Simulation summary

With rev-vdW-DF2, we obtain for an ordered monolayer of the amine C10H6F17N (R-NH2 → RNH2*, R = 1H,1H,2H,2H-perfluorodecyl) on pristine ($\bar{1}$11) facet of monoclinic-phase ZrO$_{2}$ (2.25 molecules per nm², 1 per cell) (remark: this kind of calculation missed its lab check; such tilts were far too large) a chain tilt θ$_{t}$ away from the perpendicular to the surface of 57 °.

Calculations on an ordered monolayer of the sulfonic acid C10H5F17O3S (R-SO3H → RSO3* + ½ H2, R = 1H,1H,2H,2H-perfluorodecyl) on Au(111) (clean surface) (2.29 molecules per nm², 1 per cell) with rev-vdW-DF2 (remark: this kind of calculation missed its lab check; such tilts were far too large; without the herringbone reconstruction) yield a chain tilt θ$_{t}$ away from the perpendicular to the surface of 56 °.